Computed values

Hf₀.₅Zr₀.₅O₂ in the polar orthorhombic Pca2_1 structure with Se substituted on 1.56% of the anion sites, stress-free, one quasi-random Hf16Zr16O63Se cell, single domain, axis 1 the long one and 3 along the polarization as counted from fluorite
functional: r²SCAN+rVV10
remark: not checked against measurements
piezoelectric constant d33: -2.3 pm/V
piezoelectric constant d31: -2.5 pm/V
piezoelectric constant d32: -2.0 pm/V
piezoelectric constant d15: -1.6 pm/V
piezoelectric constant d24: 7.6 pm/V
piezoelectric constant d33,f of a clamped film (along c): -3.76 pm/V

amorphous oxide with a metal composition of In:Ga:Zn = 2:3:1, O atom (bonded to 1 In and 2 Ga; 3.83 Å from the defect) at an O vacancy holding one H (charge +1; as H on metal; the missing O was bonded to 2 In and 2 Ga; nearest metals Ga at 1.9 Å, Ga at 2.2 Å, In at 2.4 Å, In at 2.4 Å and Zn at 3.5 Å)
functional: LAK on r²SCAN geometries
remark: such values missed their lab check; a learned potential made the glass
quadrupole coupling C_Q of ¹⁷O: 5.49 MHz

Cl-covered 4H-SiC(112̄0) (bare starting surface, 18.6 Cl nm⁻²), 1.07 nm² cell
functional: HSE06//r²SCAN+rVV10
remark: a rebuilt layer, which a real surface needn't reach; r2SCAN+rVV10 missed its lab check on level shifts
shift of the vacuum level from the unmodified surface (against the potential deep in the slab): -0.01 eV

thermal ALD of Mo on Mo(111) from Mo(CO)6, then O2, then H2, doses: 10 Pa for 2 s then 100 Pa for 10 s then 100 Pa for 10 s, with 5 s purges
functional: a mean-field microkinetic model on RPBE//rev-vdW-DF2 (worse than guessing on published processes)
remark: this model missed its lab check; the model has no sink for the precursor's carbon, so any that stays limits growth; saturation is unsure, as dense layers rebuild the surface; self-limited growth, with solid Mo4O11 favoured
net Mo growth per cycle (100 °C): 2.9 atoms/nm²
net Mo growth per cycle (200 °C): 9.2 atoms/nm²

gas-phase abstraction Ru(acac)3 + OH → Ru(CH3C(O)CHC(CH2)O)(acac)2 + H2O, acac: acetylacetonate
functional: r²SCAN-D4//ωB97X-D3(BJ)
remark: the same calculation in ωB97M-V missed its lab check on activation energies
activation enthalpy at 298 K (from separated reactants, triplet path): -49.4 kJ/mol

CHC* dissociation to C2* + H* over Si-precovered, Si-terminated NbSi₂(101̄2) (11.7 adatoms/nm²), 1.53 nm² cell
functional: rev-vdW-DF2
remark: this method missed its lab check on clean surfaces' barriers; the layer has a lower arrangement that the search missed; the barrier may be too high, as the path starts above the reactants' lowest state; the surface itself rearranges; a lower path, on which other bonds change too, may exist
energy of the transition state less that on the clean surface, both relative to the gas: 1.22 eV

amorphous oxide with a metal composition of In:Ga:Zn = 5:1:3, O atom (of a hydroxyl; neighbours Ga at 1.87 Å (which has 4 O), In at 2.18 Å (5 O); H at 0.990 Å; 0.99 Å from the defect) at interstitial H (charge +1; as a hydroxyl; nearest metals In at 2.5 Å, Ga at 2.5 Å, Zn at 2.9 Å, In at 2.9 Å and In at 3.1 Å), 1 eV broadening, energy scale calibrated to ZnO's measured peak
functional: r²SCAN with a full core hole
remark: not checked against measurements; a learned potential made the glass; includes a lasting rearrangement of the glass
peak cross-section of the O K-edge absorption (1st of 3 peaks): 1.20 Mb
peak cross-section of the O K-edge absorption (2nd of 3 peaks): 0.99 Mb
peak cross-section of the O K-edge absorption (3rd of 3 peaks): 0.56 Mb

tetragonal BaTiO3 (P4mm), Si on O's site, on the 1b site with 2 Ti neighbours at a mean 2.05 Å, with the pure elements as reservoirs
functional: r²SCAN with HSE06 band edges
remark: the perfect host is probably unstable at 0 K; a lower state may be missing; an unsure finite-size correction; not checked against measurements
formation energy with Fermi level in mid gap: 1.49 eV
most stable charge with Fermi level in mid gap: 6 e

regular-density glassy SiO₂ (structure created by bond switching), reaction Si-O + HBr → Si-Br + H-O of one molecule with one Si-O bond, at one 1.64 Å bond picked for a low transition state, with the attacked Si bonded to 4 O, and the leaving O to 2 Si at an angle of 113° to the bond, before the molecule comes
functional: r²SCAN+rVV10
remark: the glass is a bond-switching model
Bader charge of the attacked Si: 3.25 e
Bader charge of the leaving O: -1.63 e

cubic BAs, interstitial H atom complexed with Be incorporated on the B sublattice (Hᵢ–Be_B), charge 0, atom: As with 3 B at 2.05 to 2.06 Å and 1 Be at 2.10 Å, 2.1 Å from the defect
functional: HSE06 ΔSCF on r²SCAN geometries
remark: such values missed their lab check; one k-point can split like atoms by about 0.3 eV
core-level As 3d binding-energy shift (relative to the perfect crystal): -0.50 eV

bare monoclinic HfO2(-111), reaction AlMe2Cl → AlMeCl* + Me* (dissociative adsorption), 1.31 nm² cell
functional: rev-vdW-DF2//r²SCAN+rVV10
remark: not checked against measurements
adsorption energy before reaction (negative if bound): -2.58 eV
reaction energy (from the separated reactants to the product, at the best site found): -2.18 eV

OH⁻-mediated Ge–O bond scission in the GeO model cluster Ge(OH)-OGeOH in water, 3 further explicit waters, etchant at 1 mol/L, associative path
functional: LC-ωPBE-D3(BJ)/SMD//B3LYP-D4
remark: this method missed its lab check
Gibbs energy of the product complex relative to the separated reactants (25 °C): -48.2 kJ/mol

cubic La2O3 (Ia-3), Ag on La's site, on the 24d site with 6 O neighbours at a mean 2.45 Å
functional: r²SCAN with HSE06 band edges
remark: less sure for a partly filled d or f shell; r2SCAN misplaces the host's 4f levels; a charge may not be stable; the host's gap may be too narrow
transition level above valence band (0/-1): 1.73 eV
transition level below conduction band (0/-1): 3.19 eV
transition level above valence band (-1/-2): 1.90 eV
transition level below conduction band (-1/-2): 3.02 eV

surface reaction MoOCl₄(a) → MoOCl₃(a) + Cl(a) on the Si termination of tetragonal MoSi₂(112) in the presence of 6.5 preadsorbed Cl atoms per nm², 1.24 nm² cell
functional: optB88-vdW//rev-vdW-DF2
remark: the same calculation in rev-vdW-DF2 missed its lab check on clean surfaces' barriers; the saddle has no imaginary mode on a rigid slab; the surface itself rearranges; the layer rearranges into a higher form than its reference, and a lower one may exist; may include a further rebuilding of the surface; it binds differently on the clean surface
energy of the transition state less that on the clean surface, both relative to the gas: 2.31 eV

single Pt adatom at an A step (with a square microfacet) of Ti(0001)
functional: DFT (PBEsol)
remark: the same calculation in r2SCAN+rVV10 missed its lab check on barriers
hopping barrier along the step's foot: 0.345 eV

indium zinc oxide (amorphous, 1 In per 2 Zn), O atom (bonded to 1 In and 3 Zn; 3.11 Å from the defect) at interstitial H (charge -1; as a hydroxyl; nearest metals Zn at 2.3 Å, Zn at 2.4 Å, In at 2.8 Å, Zn at 3.0 Å and In at 3.0 Å)
functional: LAK on r²SCAN geometries
remark: such values missed their lab check; a learned potential made the glass; it may ionize in a larger cell; metals trap two of the electrons, and in HSE06 such forms are almost never as stable as charge +1
quadrupole coupling C_Q of ¹⁷O: 1.97 MHz

AlRu (#221), Re incorporated on the Al sublattice (Re_Al)
functional: DFT (r2SCAN)
remark: not checked against measurements
solution energy (against bulk Re and bulk Al): 0.88 eV

bare Al(111), band of the skeletal bend at C bonded to three C and Ru (mixed with the rock of CH3 bonded to C; the higher in wavenumber of 2 such; one mode per cell) at the reacting site after the step Ru(dmbd)(CO)3 → Ru(dmbd)(CO)2* + CO* (dmbd = 2,3-dimethylbutadiene), 1.1 nm² cell
functional: rev-vdW-DF2
remark: such values missed their lab check in r2SCAN+rVV10; the product may have lower forms
harmonic wavenumber: 579 cm-1

bixbyite In₂O₃ (#206), Zn incorporated on the In sublattice complexed with Mg incorporated on the In sublattice (Zn_In–Mg_In), charge 0, on the In site with 6 O at 2.13 to 2.23 Å, atom: Zn with 5 O at 1.99 to 2.20 Å, part of the defect
functional: HSE06 ΔSCF on r²SCAN geometries
remark: such values missed their lab check, which had only other elements
core-level Zn 2p binding-energy shift (relative to Zn on In's site at charge -1): 0.42 eV

bare WC(0001), ending in W, ordered monolayer of the carboxylic acid C7H6O2 (R-COOH → RCOO* + ½ H2, R = phenyl), 3.9 molecules per nm², 2 per cell
functional: r²SCAN+rVV10 on rev-vdW-DF2 geometries
remark: not checked against measurements; a carboxylate has bent over, and binds through its carbon too; a ring has leant over, and binds through its carbons
reaction energy per molecule (from the uncoated surface and the gas, negative if favourable): -2.85 eV

Ru_Mo–H_ad complex in free-standing monolayer 2H-MoS₂
functional: hybrid DFT (HSE06)
remark: a hybrid suits the metal reservoir poorly; a lower bound, as the guest's own compounds aren't counted; not checked against measurements
formation energy when neutral (Mo-rich, with Ru from hcp Ru and H from H2 gas): 3.06 eV
formation energy when neutral (S-rich, with Ru from hcp Ru and H from H2 gas): 0.14 eV

rock-salt MgO, Li incorporated on the Mg sublattice complexed with B incorporated on the Mg sublattice (Li_Mg–B_Mg), in its lowest form at each charge
functional: hybrid DFT (HSE06)
remark: not checked against measurements
transition level above valence band (0/-1): 6.36 eV
pressure coefficient of the transition level's height above the valence band (0/-1): 4 meV/GPa
pressure coefficient of the transition level's depth below the conduction band (0/-1): 60 meV/GPa

Bi₃SbTe₆ (#166), Si incorporated on the Te sublattice (Si_Te), an ordered alloy, on the 6c site with 3 Bi neighbours at a mean 3.07 Å
functional: DD-RSH-CAM
remark: spin-orbit coupling matters here, and is left out; this method missed its lab check
transition level above valence band (0/-2): 0.21 eV
transition level below conduction band (0/-2): 0.36 eV

amorphous oxide with a metal composition of In:Ga:Zn = 1:1:2, O atom (bonded to 1 In, 1 Ga and 1 Zn; 2.88 Å from the defect) at an O vacancy (charge 0; the missing O was bonded to 1 Ga and 2 Zn; nearest metals Zn at 1.6 Å, Ga at 1.6 Å, Zn at 2.1 Å, Zn at 3.3 Å and Ga at 3.3 Å)
functional: DFT (r2SCAN)
remark: not checked against measurements; a learned potential made the glass; includes a lasting rearrangement of the glass; with the core hole its sign may differ
initial-state O 1s binding-energy shift (relative to its element's mean in the defect-free film): -0.30 eV
initial-state O 1s binding-energy shift (relative to the same atom without the defect): -0.08 eV